Computed values

| compound | symmetry | functional | result |
|---|---|---|---|
| AgAuZn3 | Cmcm | r2SCAN | states at Fermi level with spin-orbit coupling 0.26 per eV per atom |
| orthorhombic BiIn | Immm, No. 71 | r2SCAN+rVV10 | states at Fermi level with spin-orbit coupling 0.44 per eV per atom |
| orthorhombic Ta2Ti3B6 | Cmmm, No. 65 | r2SCAN | states at Fermi level with spin-orbit coupling 0.28 per eV per atom; cohesive energy with spin-orbit coupling 6.98 eV/atom |
| rhombohedral BiAuCa | R3m, No. 160 | r2SCAN+rVV10 | states at Fermi level with spin-orbit coupling 0.25 per eV per atom |
| tetragonal MgLi2SbH | P4/mmm, No. 123 | r2SCAN | states at Fermi level with spin-orbit coupling 0.05 per eV per atom |
| tetragonal AlW4Ta5 | P4/mmm, No. 123 | r2SCAN | states at Fermi level with spin-orbit coupling 0.51 per eV per atom; cohesive energy with spin-orbit coupling 7.29 eV/atom |
| orthorhombic GaPd14Te | Amm2, No. 38 | r2SCAN | states at Fermi level with spin-orbit coupling 1.01 per eV per atom |
| tetragonal W7Ta | P4/mmm, No. 123 | r2SCAN | states at Fermi level with spin-orbit coupling 0.31 per eV per atom; cohesive energy with spin-orbit coupling 7.65 eV/atom |
| orthorhombic IrNi5Fe2 | Pbam, No. 55 | r2SCAN | states at Fermi level with spin-orbit coupling 0.46 per eV per atom; cohesive energy with spin-orbit coupling 4.93 eV/atom |
| Cu8AuZn4 | Pmm2 | r2SCAN | states at Fermi level with spin-orbit coupling 0.28 per eV per atom |
| cubic ZnPtRhTi | F-43m, No. 216 | r2SCAN | states at Fermi level with spin-orbit coupling 0.80 per eV per atom; cohesive energy with spin-orbit coupling 4.94 eV/atom |
| monoclinic SnIn2Zn2 | P2/m, No. 10 | r2SCAN | states at Fermi level with spin-orbit coupling 0.38 per eV per atom |
| Co4RhPt | Cmcm | r2SCAN | states at Fermi level with spin-orbit coupling 0.70 per eV per atom; cohesive energy with spin-orbit coupling 4.86 eV/atom |
| orthorhombic Pt3Ni7 | Pmm2, No. 25 | r2SCAN | states at Fermi level with spin-orbit coupling 1.09 per eV per atom; cohesive energy with spin-orbit coupling 4.76 eV/atom |
| monoclinic Sn5Ga2Ba5 | C2/m, No. 12 | r2SCAN | states at Fermi level with spin-orbit coupling 0.37 per eV per atom |
| Ag2MgSbS4 | I-4 | r2SCAN+rVV10 | states at Fermi level with spin-orbit coupling 0.26 per eV per atom |